DFT results

TlSnCl<sub>5</sub> (space group C2/m) by r2SCAN+rVV10 → cell volume per atom 27.1 Å³ per atom
Cu<sub>2</sub>HgI<sub>4</sub> (space group P-42m), (110) face by HSE06, with the vacuum from r2SCAN+rVV10 → IP (HSE06) 6.03 eV, E<sub>vac</sub> − E<sub>CBM</sub> (HSE06, most stable face) 4.45 eV
550 °C-annealed GaAs with a GaP content of 20% and beryllium doping of 10^19.3 cm⁻³ (growth conditions: 1000 °C, anion share 0.45, 10^−1 bar hydrogen) by our DFT code (r2SCAN) → log10 of the solubility limit in cm⁻³ 20.88, supersaturation expressed as a chemical potential difference -0.755 eV
Ni<sub>5</sub>Cu<sub>2</sub> (space group C2/m) by DFT-r2SCAN → theoretical density 9.28 g/cm^3, decomposition energy ΔE<sub>d</sub> (compound minus competing phases) 33 meV per atom, cohesive energy 4.40 eV atom⁻¹, DOS at the Fermi level 0.94 per eV per atom
Si: the Si(001) surface with 2 Cl and 2 H added, structure abbc45 by DFT-r2SCAN → total energy change from the initial state -1.99 eV
AgAuBe68 (space group P3) by DFT-r2SCAN → cell volume per atom 8.3 Å³ per atom
UGaSi (space group Imma) by DFT-r2SCAN → cell volume per atom 20.1 Å³ per atom
gallium-doped silicon grown at 850 °C with a dopant concentration of 10^20 cm⁻³ by VASP (PBEsol) → log10 of the hole concentration in cm⁻³ 20.00, acceptor ionization energy 0.0362 eV, common logarithm of the compensating charge per cubic centimetre 13.48, supersaturation expressed as a chemical potential difference 0.0733 eV
cubic CsSrCl<sub>3</sub> (space group Pm-3m) by r2SCAN+rVV10 → theoretical density 3.05 g/cm^3, decomposition energy ΔE<sub>d</sub> (compound minus competing phases) 36 meV per atom, cohesive energy 4.01 eV atom⁻¹
DyIrSi (space group Pnma), (201) face by DFT-r2SCAN → surface energy per unit area 1.59 J/m^2
LiBe<sub>2</sub>AlSe<sub>4</sub> (space group Pc) by DFT-r2SCAN → optical dielectric constant calculated with r2SCAN 5.15
Si–O–Si dimer capped by H<sub>3</sub>CO– on the left and –SH on the right under +1.5% applied strain by DFT-PBE → strain plus steric repulsion energy -0.03 eV per dimer
antiperovskite Ni<sub>3</sub>InN by r2SCAN+rVV10 → cell volume per atom 11.2 Å³ per atom
NpWO<sub>6</sub> (space group P-1) by DFT-r2SCAN → theoretical density 7.06 g/cm^3, decomposition energy ΔE<sub>d</sub> (compound minus competing phases) 33 meV per atom, cohesive energy 6.28 eV atom⁻¹
Hg<sub>2</sub>Zr<sub>5</sub>N<sub>4</sub> (space group P-3m1) by DFT-r2SCAN → magnetic moment per atom 0.00 Bohr magnetons per atom
CsLi<sub>4</sub>Pb<sub>2</sub>Cl<sub>13</sub> (space group P-1) by DFT-HSE06 → calculated bandgap energy 2.40 eV
fcc YH<sub>2</sub> by DFT-r2SCAN → theoretical density 4.29 g/cm^3, cohesive energy 3.73 eV atom⁻¹, DOS at the Fermi level 0.217 per eV per atom [experimental value: density 4.293 g/cm³ (X-ray)]
SrBeO2 (space group I-42d) by DFT-r2SCAN → cell volume per atom 11.2 Å³ per atom
10^19.11 cm⁻³ Na-doped SnS from growth at 420 °C and anion share 1 by our DFT code (r2SCAN) → log10 of the hole concentration in cm⁻³ 19.86, acceptor ionization energy 0.00141 eV, common logarithm of the compensating charge per cubic centimetre 12.21, supersaturation expressed as a chemical potential difference -0.288 eV
CsCo2Sb2 (space group I4/mmm), (001) surface, no spin by r2SCAN+rVV10 → E<sub>vac</sub> − E<sub>F</sub> 1.59 eV
KCd<sub>4</sub>P<sub>3</sub> (space group P4/mmm) by r2SCAN+rVV10 → theoretical density 4.96 g/cm^3, cohesive energy 2.35 eV atom⁻¹
BiBO<sub>3</sub> (space group R-3c) by r2SCAN+rVV10 → formation energy from the elements -2.01 eV atom⁻¹
Cl/Si<sub>5</sub>/NC stack stretched by 1% and carrying 2.45×10¹³ holes cm⁻² by Quantum ESPRESSO (PBE, charged gate) → energy-gap Stark shift -56 meV
MgAl<sub>2</sub>Se<sub>4</sub> (space group R-3m) by DFT-r2SCAN → cell volume per atom 24.7 Å³ per atom